DFT results

| crystal | space group | theory | result |
|---|---|---|---|
| tetragonal Ba2OP2Sr2 | I4/mmm, no. 139 | r2SCAN+rVV10 | mean vibrational wavenumber of the Ba sublattice 75 1/cm; mean vibrational wavenumber of the Sr sublattice 126 1/cm; mean vibrational wavenumber of the P sublattice 175 1/cm; mean vibrational wavenumber of the O sublattice 315 1/cm |
| alpha-tungsten monoboride | I4_1/amd, no. 141 | r²SCAN | mean vibrational wavenumber of the W sublattice 162 1/cm; mean vibrational wavenumber of the B sublattice 576 1/cm |